Crystal, Symmetry, System, Functional, Valence-band deformation potential [eV]
tetragonal AgZn2InTe4 (silver zinc indium telluride), I-42m, -, "strained cells' levels (r2SCAN, without spin-orbit coupling)", 2.4
GeTe2, I-42d, -, "strained cells' levels (r2SCAN, without spin-orbit coupling)", 2.9
orthorhombic CdZn3S4 (cadmium zinc sulfide), Pmn21, "temperature: 600, bands: hse06, carriers: holes, doping: 19", "strained cells' levels (r2SCAN, without spin-orbit coupling)", 1.8
CuCdAuSiTe4, I-4, -, "strained cells' levels (r2SCAN, without spin-orbit coupling)", 2.5